SrCu2O2 (I41/amd) by DFT (PBEsol) → formation energy from the elements -1.4 eV per atom
SrB₆ (Pm-3m) by revPBE+D3 → formation energy from the elements -0.5 eV per atom; vs experimental value: formation enthalpy = -0.312 eV/atom (298 K)